[TASK] interstitial H near the SiO2/4H-SiC interfaces on both polar faces (model 3), 0.1 Å into the amorphous SiO2 from interface 2, the C face, (000-1), of 4H-SiC against SiO2, bonded to 1 C at charge +1, bonded to 1 Si at charge -1 (remark: one site in one model; one charge is only metastable; the same calculation in HSE06 missed its lab check): defect level (+1/0) above E_V of 4H-SiC = 3.08 eV